First-principles data

tetragonal PdNiTi4 (P4/mmm); DFT-r2SCAN; density 6.496 g/cm³; mean distance to the nearest neighbour 2.673 Å; lattice constant a 3.037 Å; lattice constant c 9.883 Å; mean distance from the Pd site to its 12 nearest neighbours 2.833 Å
orthorhombic CuScCaTe3 (Cmcm); DFT-r2SCAN; density 5.486 g/cm³; mean distance to the nearest neighbour 2.765 Å; lattice constant a 4.175 Å; lattice constant b 14.06 Å; lattice constant c 10.96 Å; mean distance from the Ca site to its 10 nearest neighbours 3.440 Å
trigonal BiSb3Te4I4 (P3m1); r2SCAN+D3(BJ); density 5.962 g/cm³; mean distance to the nearest neighbour 3.049 Å; lattice constant a 8.579 Å; lattice constant c 6.957 Å; mean distance from Bi to its 6 nearest neighbours 3.138 Å; mean distance from Sb to its 6 nearest neighbours 3.105 Å
monoclinic Tl2HSeBr (P21/m); DFT-r2SCAN; density 6.654 g/cm³; mean distance to the nearest neighbour 2.458 Å; lattice constant a 6.595 Å; lattice constant c 9.407 Å; β of the conventional cell 108.9 °; mean distance from Se to its nearest neighbour 1.472 Å